Crystal  Space group  Case  Method  Surface energy γ [J/m²]
Ta2V2C3  C2/m  (101) surface  r2SCAN  2.3
Ca3Al2O6  I4/mmm  (100) surface  r2SCAN  1.1
ScCuSi  Pnma  (101) surface  r2SCAN  1.5
Fe6Ga  C2/m  (20-1) surface  r2SCAN  2.4